Simulation summary

rock salt yttrium bismuthide (Fm-3m, cubic), r2SCAN-optimized geometry / HSE06 + Boltzmann transport with a constant relaxation time (remark: the same calculation in r2SCAN missed its lab check on Hall coefficients for a constant mean free path; without dispersion, so weakly bound layers or chains may lie too far apart; the mean Hall coefficient's sign depends on the scattering that is assumed) / ordinary low-field Hall coefficient R_H at 295 K (negative for electrons) 20.3 ×10⁻¹⁰ m³/C
GaF3(01-12) with one added GaF3 unit, reaction Ga(CH3)2* + F* + Al(CH3)3(g) → Ga(CH3)3* + AlF(CH3)2(g) at the added Ga atom (originally bonded to 6 F), 2.01 nm² cell / ωB97M-V//r2SCAN+rVV10 (remark: not checked against measurements; a state may be metastable) / reaction energy of ligand uptake -0.17 eV
Cu (111), bare, reaction Ru(EtCp)2 → C14H17Ru* + H* (by C-H scission; Ru(EtCp)2 = bis(ethylcyclopentadienyl)ruthenium) at a full inhibitor layer of trichloro(propyl)silane (bound by Si(nPr)Cl3 → SiC3H7Cl2* + Cl*; 2.0 per nm²), 1.48 nm² supercell / r2SCAN+rVV10 (remark: not checked against measurements; the inhibitors move aside, over an unknown barrier) / reaction energy before product desorption, relative to the separated reactants 0.34 eV
outward hopping of atomic C at the Nb(110) facet, 1.6 C nm⁻², initial state: lowest-energy site 2.15–4.3 Å deep, final state: lowest-energy site ≤ 2.15 Å deep / BEEF-vdW + harmonic transition-state theory on rescaled rev-vdW-DF2 geometries and vibrations / common logarithm of the first-order rate constant (s⁻¹) at 200 °C -5.0 / common logarithm of the first-order rate constant (s⁻¹) at 300 °C -1.8 / common logarithm of the first-order rate constant (s⁻¹) at 400 °C 0.4
diffusion of the Al vacancy along the coincidence interface of Al3Sc(111) with N-terminated WC-type TaN(0001), matched at 1:4 surface cells, rotated by 0°, TaN strained by -1.6% and -1.6% / DFT-PBEsol (remark: the same calculation in r2SCAN missed its lab check; an idealized interface) / E_segr vs the same defect in bulk Al3Sc (<0 = bound) -0.63 eV
non-polar orthorhombic (Pbcn) HfO2 with N on 6.25% of the anion sites and compensating vacancies on 3.12% of the O sites, stress-free, Hf32O58N4 cell / DFT-PBEsol (remark: not checked against measurements) / relative energy with respect to the ferroelectric Pca2_1 phase 124.3 meV per formula unit
hydrogen-passivated Si0.5Ge0.5(100)-2×1 surface with a single H bonded to every dimer atom, etch step (*Ge)(*GeH)(*Si)SiF + HF(g) → (*GeH)(*Si)SiF2 + *GeH (HF breaking the Si-Ge back bond), initial coordination shell of Si: F at 1.61 Å, Si at 2.36 Å, two Ge at 2.39 and 2.46 Å, rupture of the 2.39 Å bond, supercell area 1.22 nm² / transition-state theory on rev-vdW-DF2//r2SCAN+rVV10 (remark: r2SCAN+rVV10 missed its lab check on barriers; one random arrangement of the alloy) / log base 10 of the number of barrier crossings per second per open site from the gas at 25 °C and 1 Torr -13.4 / log base 10 of the number of barrier crossings per second per open site from the gas at 250 °C and 1 Torr -6.4 / log base 10 of the number of barrier crossings per second per open site from the gas at 600 °C and 1 Torr -2.6 / log10 of the rate constant in s⁻¹ for passage from the adsorbed state through the TS at 25 °C -9.4 / log10 of the rate constant in s⁻¹ for passage from the adsorbed state through the TS at 250 °C -0.1 / log10 of the rate constant in s⁻¹ for passage from the adsorbed state through the TS at 600 °C 4.8
β-Si3N4(0001) with 6.0 surface NH2 and 6.0 surface NH species per square nanometre, reaction N-SiH(NMe2)2* + NH3 → N-SiH(NH2)(NMe2)* + HNMe2 (co-reactant's ligand exchange; following N-H* + SiH(NMe2)3 → N-SiH(NMe2)2* + HNMe2; the grafted Si is bonded to one NH of the surface), 1.50 nm² surface cell / r2SCAN+rVV10 / net Bader charge of the reacting Si atom at the saddle point 3.12 e / net Bader charge of the reacting H atom at the saddle point 0.50 e
rutile TiO2 with 2 Ga for Ti and 1 O vacancy in 8 formula units, lowest arrangement found, (110) film at 0% biaxial strain, space group Cm, the ideal rutile cell's axes a ≤ b, single domain at 0 K and fixed strain / r2SCAN+rVV10 with PBEsol's Born charges and ε∞ (remark: this method missed its lab check; functionals disagree on whether it's polar; for one orientation of the dopants; the cell is polar, so this may be a frozen ferroelectric's response; r2SCAN+rVV10 missed a lab check of how strain shifts anatase's soft mode; undoped rutile TiO2 comes out much too soft) / electric-field-induced polarisation at 1 MV/cm along the softer of the two film-normal directions 9.28 μC cm⁻² / stored energy density at an out-of-plane field of 1 MV/cm in the softer direction 4.95 J/cm³
bare Pt(111), full inhibitor layer of acetic acid (bound by AcOH → C2H3O2* + ½ H2), 1.67 nm² cell, 7.2 molecules per nm² / RPBE//r2SCAN+rVV10 (remark: r2SCAN+rVV10 missed its lab check on layers' densities and losses) / mean reaction energy, ΔE_rxn, per molecule 0.93 eV / ΔE for re-adding the most weakly bound molecule to the layer 1.75 eV
magnesium- and tantalum-codoped wurtzite GaN, with 8.33% and 4.17% of cation sites occupied, respectively, σ = 0, single SQS configuration, Ga42Mg4Ta2N48 / DFT-r2SCAN (remark: not checked against measurements) / lattice parameter a 3.211 angstrom / c-axis lattice parameter 5.202 angstrom
beryllium- and silicon-codoped wurtzite GaN, with 8.33% and 8.33% of cation sites occupied, respectively, σ = 0, single SQS configuration, Ga40Be4Si4N48 / DFT-PBEsol (remark: not checked against measurements) / ε_11^S (static, ⊥ c) 10.22 / static dielectric constant along c at fixed strain 11.53
Si–O bond cleavage by aqueous F⁻ in the low-k organosilicate cluster model Si(OSiH3)(CH3)2-OSiH3, extra explicit H2O: 3, etchant: 1 mol/L, pathway: direct, no adduct / ωB97M-V/C-PCM//B3LYP-D4 (remark: this method missed its lab check; the change with temperature is unreliable; a lower path may exist) / log₁₀(k_TST/s⁻¹) per bond (80 °C, [etchant] = 1 M) -8.0
interstitial O2 molecule in amorphous In-Ga-Zn oxide (In:Ga:Zn = 1:2:1) / DFT-r2SCAN (remark: a learned potential made the glass; not checked against measurements, and a related check on crystals missed) / standard deviation over sites beside voids of the effective correlation energy U 0.37 eV
the reaction Al(CH3)2* → Al(CH3)* + CH3* on Al/Rh-terminated RhAl(110) / optB88-vdW//rev-vdW-DF2 (remark: the same calculation in rev-vdW-DF2 missed its lab check) / forward barrier E_a,fwd, referenced to the adsorbed reactant 0.20 eV
the gas-phase dissociative electron attachment e⁻ + CHF2CH2 → CHF2CH + H⁻, parent molecule: 2,2-difluoroethyl radical / r2SCAN-D4//ωB97X-D3(BJ) (remark: not checked against measurements) / thermochemical onset at 0 K 3.93 eV
a free-standing (111) film of 5 cation layers cut from polar orthorhombic (Pca21) HfO2, polar axis c, at -3% biaxial strain, bare, faces named by its polarization as cut / one-shot HSE06 on r2SCAN+rVV10 orbitals and geometries (remark: not checked against measurements) / energy of the bulk counterpart under the same strain above the strain-free bulk P21/c phase 164.1 meV per cation
Ta(CH3O)3* → Ta(CH3O)2* + CH3O* on Si-terminated TaSi2(10-12) / harmonic transition-state theory on optB88-vdW//rev-vdW-DF2 (remark: the same calculation in rev-vdW-DF2 missed its lab check on barriers; the surface itself rearranges; only an estimate, as no saddle converged) / log10 of the forward rate constant in s⁻¹ at 200 °C 6.5 / log10 of the forward rate constant in s⁻¹ at 300 °C 7.6 / log10 of the forward rate constant in s⁻¹ at 400 °C 8.5 / log10 of the reverse reaction rate per site in s⁻¹ at unit coverages and 300 °C 5.1
gaseous ZnH(SH)⁺, doublet, cation of: hydrido(sulfanyl)zinc / ωB97X-D3(BJ) / zinc–hydrogen distance (centre to ligand) 1.511 angstrom / r(Zn-S) 2.350 angstrom / H-Zn-S bond angle 180 degrees
Si40O40N18C10H14 model of amorphous SiOCN with 11 at.% hydrogen, one NH3 molecule, at one cell's bottleneck, in a ring of 8 Si, 2 C, 1 N and 5 O atoms, centred 2.22 Å from the nearest atom of the undisturbed glass, closest contact H to N 1.91 Å, at the transition state / r2SCAN+rVV10 (remark: the glass is a bond-switching model) / total Bader charge of the molecule 0.00 e / maximum intramolecular bond distance 1.020 angstrom / maximum atomic displacement of the glass 1.23 angstrom / strain energy of the glass network 0.48 eV
the aqueous cleavage of the Hf-O bond of Hf(OH)3-OHf(OH)3 (a cluster model of HfO2) by HF2⁻ with NH4⁺, 3 further explicit waters, etchant at 1 mol/L, its parts already together, a path on which the metal first binds the new group / B3LYP-D4/C-PCM (remark: this method missed its lab check; the metal has fewer neighbors than in many solids, so may react far more easily than its film; the metal may hold too few waters; ωB97M-V's barriers on metals are below measured ones; forms with a further bridge, which can be much lower, were left out) / Gibbs energy change at 25 °C on going from the structure at the foot of the ωB97M-V barrier to the one at its top 71.0 kJ/mol
NHNH adsorbed on Rh(211) / rev-vdW-DF2 / nearest surface Rh distance from adsorbate N 2.06 angstrom / intra-adsorbate N–H bond length 1.03 angstrom / N–N bond length in the adsorbate 1.40 angstrom
Ru80B20 in amorphous form, amorphized by a melt-quench cycle / r2SCAN on PBEsol geometries (remark: a learned potential made the glass) / density of states at the Fermi energy N(E_F) 0.83 states/(eV atom)
4H-SiC (P63mc), As on Si's site next to a vacancy of C, on the hexagonal site of Si and the quasi-cubic site of C, net spin 1 μB at charge 0 and 0 μB at charge -1 / DD-r2SCAN / transition level ε(-/0) measured from the VBM 2.60 eV / transition level ε(-/0) measured down from the CBM 0.90 eV
antiperovskite Y3TlC, r2SCAN-optimized geometry / DFT-r2SCAN (remark: its Fermi surface is small, so slight doping could change this greatly) / ⟨v_F⟩ 2.65 ×10⁵ m/s
HBr on hydroxylated wurtzite-phase ZnO(0001) carrying 5.6 μ-OH groups per nm², coverage 0.92 per nm², reacted: split into Br (on Zn) and H (on O), 1 Br-H bond opened / ωB97M-V//r2SCAN+rVV10 (remark: not checked against measurements; the slab has an unscreened polarization field; other products may be lower) / reactive adsorption energy from the gas (negative if exothermic) -2.59 eV
gaseous TaI3, name: tantalum triiodide / PBE0-D3(BJ)//ωB97X-D3(BJ) (remark: not checked against measurements; a ground state's spin is unsure; probably a little low, as the bonds to iodine come out too short) / VEA 1.77 eV
F-43m 3C-SiC with 1.56% B occupancy of the C site (7.6×10²⁰ cm⁻³), periodic dopants in the neutral charge state, lattice vectors of the r2SCAN-relaxed undoped host, spin-orbit effects omitted / TASK on r2SCAN geometries (remark: not checked against measurements; its carriers are neither clearly free nor bound; the valence band edge is ill-defined) / computed mean energy of the minority-spin in-gap impurity band above the valence band maximum 0.23 eV / computed low-energy edge of the spin-minority impurity band (IB) in the forbidden gap, measured from the VB top 0.03 eV / computed energy from the top of the valence band to the top of the minority-spin impurity band within the bandgap 0.36 eV / occupation of the minority-spin impurity band in the band gap 52 % / projection of the spin-down (minority) in-gap impurity band onto the B atom 17 % / proportion of the impurity-induced minority-spin gap states on the boron atom's nearest neighbours 17 %
amorphous In-Zn oxide (In:Zn = 2:1), O atom (bonded to 3 In; 2.63 Å from the defect) at interstitial H (charge -1; as H on metal; nearest metals Zn at 1.6 Å, In at 2.1 Å, In at 3.1 Å, In at 3.6 Å and Zn at 3.6 Å) / DFT-r2SCAN (remark: not checked against measurements; a learned potential made the glass; usually not the lowest form at this charge; without the cell's charged background, about 0.2 eV higher per unit of positive charge; with the core hole its sign may differ) / initial-state O 1s binding energy relative to the average for oxygen in the defect-free film -0.82 eV / initial-state ΔBE(O 1s) vs. the same atom without the defect -0.33 eV
a free-standing (111) film of 2 cation layers cut from polar orthorhombic (Pca21) ZrO2, polar axis c, with 1 × (F⁻ added on the positive face and O replaced by F on the negative face) per 46 Å² cell / r2SCAN+rVV10 (remark: the same calculation in HSE06 missed its lab check; the k-mesh can miss a band edge) / IE from the bulk valence band edge (P⁺ face) 7.77 eV / ionization energy (IE) from the bulk VBM at the face with negative polarization charge 7.20 eV
YPd2Sn (Fm-3m), r2SCAN structure / r2SCAN + spin-orbit coupling + Boltzmann transport with a constant mean free path (remark: the same calculation in r2SCAN missed its lab check; the lattice has imaginary phonons at 295 K in one or more functionals) / n_H(295 K) from the magnitude of the mean Hall coefficient 1.73 ×10²² cm⁻³ / Hall mobility at 295 K divided by the mean free path in nm 2.51 cm²/Vs
rearranged form of α-cristobalite SiO2(101) with NH2, recoil ejection of NH2 from the surface, kick along the outward normal to the group NH2 as a whole, which has 1 N-Si bond to the surface and whose N lies 0.89 Å below the highest atom, 1.63 nm² cell at 0 K / RPBE on r2SCAN geometries (remark: not checked against measurements) / unrelaxed removal energy of neutral NH2 (all atoms fixed) 4.80 eV